Computed values

r2SCAN+rVV10 run on a shorted capacitor of polar (Pca21) Hf0.5Zr0.5O2 (001) between Ti-ended TiN(111) electrodes, 8 cation planes thick, ordered alloy, rock-salt TiN strained to fit the film, abrupt single-domain model, polarization counted from cubic fluorite, with V in place of all the outermost cations and 1/2 O added for each outermost cation at its top interface, polarized toward the top interface, at the interface that the polarization points away from (remark: not checked against measurements) finished: areal density of contacts from the film's Hf to the electrode's Ti = 13.9 per nm², shortest length of contacts from the film's Hf to the electrode's Ti = 2.96 Å, mean length of contacts from the film's Hf to the electrode's Ti = 3.48 Å